Calculated properties

At the DFT (PBEsol) level, a neutral B-on-Ga antisite (BGa) in Al1 B1 Ga1 P3 in P3m1, No. 156 (vs. pure elements, 54 atoms/cell) shows a formation energy of 0.2 eV. At the BLYP level, a neutral vacant O site (VO) (3-fold site) in lithium manganese(II) phosphate (LiMnPO<sub>4</sub>) in Cmcm, No. 63 (vs. pure elements, 28 atoms/cell) (remark: not the ground state; doubtful: it includes the strain energy of another functional's geometry) shows a formation energy of 4.3 eV. According to HISS, Hf2 Mg1 Pd9 in P4/mmm, No. 123 has a density of electronic states g(E) within roughly 0.4 eV on either side of the Fermi level of 0.216 states/eV per atom. At the r2SCAN meta-GGA level, P substituting for S (PS) in Cu2 Hg1 S2 Se2 Sn1 in C2, No. 5 (site fraction 1/8) shows a substitutional energy of 0.9 eV. At the N12-SX level, Cl1 Cu1 O2 Sr2 in R-3m, No. 166 shows a calculated largest gap near E<sub>F</sub> of 4.160 eV and a calculated energy separation between the highest filled and lowest empty states of 4.160 eV. According to SCAN, the (110) surface of chalcopyrite AgInSe2 in I-42d (4.3 Å film) has an ionization potential (IP) of 6.1 eV. At the r2SCAN meta-GGA level, Sr substituting for La (SrLa) in Ge2 La1 Nb1 O8 in I-4, No. 82 (site fraction 1/4) (remark: doubtful: the moment doesn't fit the electron count, so bands are partly filled on this k-mesh) shows a calculated largest gap near E<sub>F</sub> of 3.037 eV and a calculated energy separation between the highest filled and lowest empty states of 0.000 eV. According to GLLB-SC, Cd1 Pb1 S4 Sn2 in Pm, No. 6 has a CBM effective mass of 0.23 m₀. According to DFT (PBEsol), a (100) slab of Cu1 Mo1 Ti1 in P4/nmm, No. 129 (7.8 Å slab) has a density of electronic states g(E) within roughly 0.2 eV on either side of the Fermi level of 0.976 states/eV per atom. At the DFT (PBEsol) level, a (110)-oriented film of Al1 Au2 (about 10 Å thick, with silver in place of the outermost gold) shows an electron work function of 4.5 eV. According to rVV10, Cl6 Li2 Os1 in R-3, No. 148 has a magnetic moment per atom of 0.2 μB/atom. At the DD-r2SCANH level, Sr substituting for Ba (SrBa) in Al2 Ba2 Ca1 P4 in C2/m, No. 12 (Sr doping level: 25%) shows a calculated largest gap near E<sub>F</sub> of 1.306 eV and a calculated energy separation between the highest filled and lowest empty states of 1.306 eV. According to rev-vdW-DF2, a (110) slab of Co1 Ge1 Mn1 Ti1 in F-43m, No. 216 (8.1 Å slab) (remark: doubtful: it includes the strain energy of another functional's geometry) has an E<sub>surf</sub> of 2.4 J/m2. Experimentally, CdS (wurtzite, P63mc) has an electron affinity of 4.73 eV. According to HSE06 hybrid DFT, a (110) slab of cadmium(II) sulfide (CdS) in P4<sub>2</sub>/mnm, No. 136 (17.5 Å slab) has an E<sub>vac</sub> − E<sub>CBM</sub> of 4.8 eV. According to r2SCAN+SOC, V substituting for Nb in Zr3Nb2MoN6 in P-6m2 (1 in 8) has a density of electronic states g(E) within roughly 0.4 eV on either side of the Fermi level of 0.442 states/eV per atom. At the rSCAN level, a neutral Ti-on-Al antisite (TiAl) in Al2 Ti1 in I4/mmm, No. 139 (periodic cell with 27 atoms) shows a density of electronic states g(E) within roughly 0.4 eV on either side of the Fermi level of 0.586 states/eV per atom. According to r2SCAN meta-GGA, Co4 Ga3 Zn1 in P4/mmm, No. 123 has a compression modulus of 198 GPa. According to DFT (PBEsol), a (100) slab of Pd7 Ti1 in I4/mmm, No. 139 (3.9 Å slab) has an E<sub>surf</sub> of 2.0 J/m2. According to r2SCAN meta-GGA, Cd substituting for Na (6-fold site) in Na5LaW4O16 in I41/a (1 in 10) has a total magnetization of the cell of 1 μB and a maximum local spin moment of 0.205 μB. According to r2SCAN meta-GGA, a neutral vacant Zn site (VZn) (3-fold site) in La1 N3 Zn3 in P6<sub>3</sub>/mmc, No. 194 (vs. pure elements, 42 atoms/cell) has a formation energy of 3.6 eV. At the r2SCAN+rVV10 level, Fe1 H1 Zr1 in Pmma, No. 51 (remark: doubtful: the cells may be in different spin or electronic states, so their differences needn't come from the stated change) shows a density of electronic states g(E) within roughly 0.4 eV on either side of the Fermi level of 0.442 states/eV per atom. According to DFT (PBEsol), Hf1 O3 Zn1 in R-3, No. 148 has a calculated density of 8.494 g cm⁻³, a ⟨d<sub>NN</sub>⟩ of 2.028 Å, a cell parameter a of 5.321 Å, a c-axis lattice parameter of 13.96 Å and an average distance d<sub>avg</sub> from Hf to the 6 nearest atoms of 2.081 Å. According to r2SCAN meta-GGA, S substituting for O (SO) in In1 Ni2 O4 in I4<sub>1</sub>/amd, No. 141 (site fraction 1/16) has a density of electronic states g(E) within roughly 0.4 eV on either side of the Fermi level of 0.312 states/eV per atom, a spin polarisation in the vicinity of the Fermi level of 98.83 %, a total magnetization of the cell of 12 μB and a maximum local spin moment of 1.565 μB. At the DFT (PBEsol) level, a (10-11) slab of Al6 Cu1 La2 Si4 in R-3m, No. 166 (3.6 Å slab) shows a density of electronic states g(E) within roughly 0.2 eV on either side of the Fermi level of 0.579 states/eV per atom. According to DFT (PBEsol), Si substituting for O (SiO) (1-fold site) in tetragonal lead titanium oxide (site fraction 1/18) (remark: doubtful) has a calculated largest gap near E<sub>F</sub> of 0.827 eV. At the r2SCAN meta-GGA level, a (010) slab of Cl3 Cs1 Pd1 in Ibam, No. 72 (13.6 Å slab) shows an E<sub>surf</sub> of 0.2 J/m2. According to DFT-LDA, a (10-10) slab of sodium azide (NaN<sub>3</sub>) in R-3m, No. 166 (7.4 Å slab) has an E<sub>vac</sub> − E<sub>CBM</sub> of 2.7 eV. According to r2SCAN meta-GGA, the (010) surface of TaMoSi in Ima2 (12.0 Å film) has a density of electronic states g(E) within roughly 0.2 eV on either side of the Fermi level of 0.736 states/eV per atom. According to r2SCAN meta-GGA, As2 Ga6 P1 Sb3 in P1, No. 1 has a cell parameter a of 4.146 Å, a b of 7.208 Å and a c-axis lattice parameter of 10.97 Å. At the HSE06 hybrid DFT level, a (100) slab of Ba2 Nb1 O6 Tb1 in I4/m, No. 87 (11.9 Å slab) shows an ionization potential (IP) of 5.9 eV. At the HSE06 hybrid DFT level, a (11-20) slab of Al1 H1 Rb1 Sb1 in R3m, No. 160 (13.1 Å slab) shows an E<sub>vac</sub> − E<sub>CBM</sub> of 2.3 eV. According to DFT (PBEsol), the (110) surface of Au5Ag4Ge in P4/mmm (8.2 Å film) has a density of electronic states g(E) within roughly 0.2 eV on either side of the Fermi level of 0.348 states/eV per atom.